{"formula": "VPO5", "sg": "P42/mbc", "case": "+2% uniaxial strain along [001]", "xc": "evGW0@r²SCAN", "calculated direct band gap [eV]": 4.516}
{"formula": "CaYPTe", "sg": "R3m", "case": "on the lattice of CaLaPTe", "xc": "HSE06+SOC", "calculated direct band gap [eV]": 2.329}
{"formula": "Pb₂HgO₂Cl₂", "sg": "C2/m", "case": "biaxially strained by +2.4% in the (010) plane", "xc": "DFT-HSE06", "calculated direct band gap [eV]": 3.705, "50th-percentile optical transition energy [eV]": 7.364}
{"formula": "ordered Cd₀.₂₅Hg₀.₇₅S", "sg": "P4̄3m", "case": "(110) biaxial strain, ε_∥ = +3%, ε_⊥ = 0", "xc": "r²SCANh", "calculated direct band gap [eV]": 0.551}